CrFe2Ge3 in Cmmm, no. 65
functional: r²SCAN
cell volume per atom: 14.9 Å3/atom